Q: What does HISS give for orthorhombic intermetallic Sc5ZrRu6 [Immm, #71]?
A: The computed bandgap is 0.00 eV.

Q: What does DFT (PBEsol) give for cubic intermetallic MgZrPdIn [F-43m, #216]?
A: The R at 589 nm is 46.81 %, the n(589 nm) is 2.774, the k at 589 nm is 2.572, the n(193 nm) is 1.245 and the k at 193 nm is 2.308.

Q: What does HSE06+D3 give for TlCl3 [C2/m]?
A: The density is 4.437 g/cc, the mean nearest-neighbour (NN) spacing is 2.598 Å, the unit-cell edge length a is 6.620 Å, the b is 11.47 Å, the unit-cell parameter c is 6.493 Å and the cell angle beta (conventional cell) is 109.3 °.
In experiments on it, the density is 4.7 g/cm³ (monoclinic).

Task: estimate the r²SCAN+SOC result for Ag4Cu3Al [R3m] (remark: doubtful: it includes the strain energy of another functional's geometry).
Answer: ΔHf 0.06 eV per atom

Q: What does HSE06 hybrid DFT give for a (110)-oriented surface of tetragonal intermetallic RuNi3Al4 [P4/mmm, #123] (4.2-Å-thick slab)?
A: The work function φ is 4.81 eV.

Task: estimate the HSE06 hybrid DFT result for a (010) film of CsRbTlBi (about 9 Å thick (on the ordered crystal's own axes), with Na for the outermost Rb).
Answer: IP 2.23 eV

Q: What does HSE06 hybrid DFT give for a neutral copper vacancy in tetragonal intermetallic Zr4NiCu [P4/mcc, #124] (24-atom supercell)?
A: The density of states N(E) averaged over approximately EF ± 0.4 eV is 0.864 states/eV per atom.

Task: estimate the DFT (PBEsol) result for arsenic at the nitrogen position (site 1 of 5) in monoclinic Ga7AlN5P3 [Pm, #6] (site fraction 1/10).
Answer: computed E_LUMO − E_HOMO 0.000 eV

Q: What does HSE06 hybrid DFT give for the (10-10) surface of Ta2Mn3Si [P63/mmc] (8.3 Å film) (remark: doubtful)?
A: The work function φ is 4.59 eV.

Q: What does DFT (PBEsol) give for a (010)-oriented surface of orthorhombic Ta3Nb2C5 (tantalum niobium carbide) [Immm, #71] (6.7-Å-thick slab) (remark: doubtful)?
A: The density of states N(E) averaged over approximately EF ± 0.2 eV is 0.317 states/eV per atom.

Task: estimate the HSE06 hybrid DFT result for orthorhombic Cd4SeS3 [Amm2, #38].
Answer: computed bandgap 2.02 eV

Q: What does DFT-LDA give for a (0001)-oriented surface of α-Ga2O3 [R-3c, #167] (9.0-Å-thick slab)?
A: The CBM depth below vacuum is 4.36 eV.
Experiment gives Ga2O3 (β) an electron affinity of 4 eV (bulk).

Q: What does SevenNet-l3i5+D3(BJ) (machine-learned potential) give for tetragonal Cs2AgAuF6 (cesium silver gold fluoride) [I4/mmm, #139]?
A: The elastic constant C44 is 8.00 GPa, the Poisson's ratio (Voigt–Reuss–Hill average) is 0.300, the longitudinal wave velocity of the polycrystalline aggregate is 2.344 km/s, the transverse elastic wave velocity in the polycrystal is 1.253 km/s and the θD^el is 154.1 K.

Task: estimate the r²SCAN+rVV10 result for a (010)-oriented surface of monoclinic Ni2GaS3 (nickel gallium sulfide) [Cc, #9] (16.2-Å-thick slab).
Answer: density of states N(E) averaged over approximately EF ± 0.2 eV 0.711 states/eV per atom

Task: estimate the WC result for tetragonal Mg2Zn3Se5 (magnesium zinc selenide) [I-4m2, #119].
Answer: reciprocal of the direction-averaged inverse hole effective mass 0.332 m0

Q: What does DFT (PBEsol) give for aluminum at the silicon position in monoclinic CaMoSiO5 [C2/c, #15] (site fraction 1/4)?
A: The substitution energy E_sub is -0.29 eV.

Q: What does SCAN+rVV10 give for orthorhombic intermetallic HfZr2Rh3 [Immm, #71] (remark: doubtful: it includes the strain energy of another functional's geometry)?
A: The ΔHf is -1.01 eV per atom.

Q: What does r²SCAN+rVV10 give for a neutral Cu interstitial in K3InCl6 [R-3] (30-atom cell, from the pure elements) (remark: doubtful: it includes the strain energy of another functional's geometry)?
A: The defect formation energy is 1.86 eV.

Q: What does MEAM (force field) give for a (10-10)-oriented surface of rhombohedral intermetallic CoNi3 [R-3m, #166] (4.2-Å-thick slab)?
A: The surface energy γ is 1.94 J m-2.

Q: What does HSE06 hybrid DFT give for a neutral N interstitial in YScInN3 [P2/m] (24-atom cell)?
A: The computed largest gap near EF is 0.998 eV and the computed E_LUMO − E_HOMO is 0.000 eV.

Task: estimate the rVV10 result for orthorhombic GeSbTe [Pnna, #52] (remark: doubtful: the gap is so narrow that the bands may be inverted).
Answer: conduction-band effective mass 0.16 m0

Q: What does HSE06+D3(BJ) give for a neutral tellurium vacancy (site 3 of 5) in trigonal TiPt4Se5Te5 [P3m1, #156] (45-atom supercell)?
A: The density of states N(E) averaged over approximately EF ± 0.4 eV is 0.254 states/eV per atom, the spin polarisation near the Fermi level is 11.63 % and the largest local magnetic moment (spin contribution) is 0.085 μB.

Q: What does DFT (PBEsol) give for cubic Ba3RaTe4 (barium radium telluride) [Pm-3m, #221]?
A: The average electronic part of the relative permittivity is 6.167, the directionally averaged long-wavelength refractive index is 2.483 and the birefringence Δn (ne − no) is 0.000.

Q: What does DFT (PBEsol) give for a neutral N vacancy (7-fold site) in Zr2TiNbN4 [P-6m2] (72-atom cell, from the pure elements)?
A: The defect formation energy is 2.91 eV.

Task: estimate the SevenNet-0 (machine-learned potential) result for a (001)-oriented surface of orthorhombic HfCoGe (hafnium cobalt germanide) [Pnma, #62] (7.1-Å-thick slab).
Answer: surface energy γ 1.99 J m-2

Task: estimate the rev-vdW-DF2 result for monoclinic Ta2Sn3S7Se3 [Cm, #8].
Answer: cell volume per atom 23.7 Å3/atom

Task: estimate the DFT (PBEsol) result for monoclinic BeTlCl3 (beryllium thallium chloride) [C2/m, #12].
Answer: θD^el 135.7 K

Q: What does DFT (PBEsol) give for a (001)-oriented surface of orthorhombic intermetallic BaCuGa2 [Cmcm, #63] (14.2-Å-thick slab) (remark: doubtful)?
A: The density of states N(E) averaged over approximately EF ± 0.2 eV is 0.517 states/eV per atom.

Task: estimate the DFT (PBEsol) result for monoclinic intermetallic Ba3Ag4Sn2 [C2/m, #12].
Answer: ΔHf -0.38 eV per atom

Task: estimate the PBE0@PBE result for a nanosheet of WMoTe2SSe.
Answer: computed bandgap 2.43 eV

Task: estimate the r2SCAN meta-GGA result for tetragonal CsSrTeF [P4/nmm, #129].
Answer: elastic constant C33 62.17 GPa, elastic constant C44 1.96 GPa, highest zone-center phonon frequency of the computed cell 243.7 cm-1, Poisson's ratio (Voigt–Reuss–Hill average) 0.389, longitudinal wave velocity of the polycrystalline aggregate 2.727 km/s and transverse elastic wave velocity in the polycrystal 1.164 km/s

Q: What does HSE06 hybrid DFT give for a (11-20)-oriented surface of hexagonal Ti4GaAlN2 (titanium gallium aluminum nitride) [P-6m2, #187] (5.9-Å-thick slab)?
A: The density of states N(E) averaged over approximately EF ± 0.2 eV is 0.419 states/eV per atom.